Formula  Space group  Functional  Remark  Formation energy [eV/atom]  measured
Y$_{2}$Sc$_{3}$InP$_{6}$  Cm, monoclinic  PET-OMat-S (machine-learned potential)  -  -1.23  -
WNbSi$_{2}$  Immm, orthorhombic  DFT (r2SCAN)  -  -0.03  -
Pb$_{2}$HfTiO$_{6}$  Amm2, orthorhombic  DFT-PBE  -  -2.45  -
AlAsO$_{4}$  P3$_{1}$21, trigonal  PBE+D3(BJ)  doubtful: it includes the strain energy of another functional's geometry  -1.85  formation enthalpy -1431.1 kJ/mol (298.15 K)
Fe$_{3}$O$_{2}$F$_{4}$  Pmn2$_{1}$, orthorhombic  DFT-PBE  not the ground state  -1.69  -
KZn4SbO3  No. 187  DFT-PBE  -  -0.92  -
Mg$_{5}$Se$_{4}$Te  I$\bar{4}$m2, tetragonal  PET-OMAD-S (machine-learned potential)  -  -1.13  -
Co$_{3}$PtGeSi$_{3}$  R3, rhombohedral  DFT (r2SCAN)  doubtful: it includes the strain energy of another functional's geometry  -0.30  -
antiperovskite CdCNi$_{3}$  Pm$\bar{3}$m, cubic  DFT-PBE  -  -0.01  -
PbSiAs$_{2}$  R3m, rhombohedral  rev-vdW-DF2  -  0.13  -
Lu2MnGeTe5  P3m1  DFT (LDA)  doubtful: it includes the strain energy of another functional's geometry  -0.59  -
PdCd$_{2}$Al  Pm, monoclinic  DFT (r2SCAN)  doubtful: it includes the strain energy of another functional's geometry  -0.27  -